First-principles data

| Compound | Space group | Theory | Remark | Highest Γ-point phonon frequency [cm-1] |
|---|---|---|---|---|
| W3HfSe4Te4 | Pmm2 | rVV10 | without LO-TO splitting | 245 |